When a sheet of orthorhombic GeS (Pnma) (1 layer) is calculated with rev-vdW-DF2, the average nearest-neighbor distance is 2.415 Å, the out-of-plane distance between the outermost atoms is 2.579 Å, the cell length a is 3.675 Å and the cell parameter along the b axis is 4.324 Å.
We ran PBE+D3(BJ) on AgInSn (Cm) (remark: doubtful: it includes the strain energy of another functional's geometry) and found that its ΔHf is 0.04 eV per atom.
When a neutral missing F atom in rhombohedral aluminium fluoride (32-atom cell) is calculated with WC, the M_tot per cell is 1 μ_B and the maximum site-projected spin moment is 0.310 μ_B.
We ran r2SCAN meta-GGA on a C-for-O substitution in Hf6O (P-31c) (12.5% C) and found that its density of electronic states g(E) within roughly 0.4 eV on either side of the Fermi level is 0.517 states/eV per atom.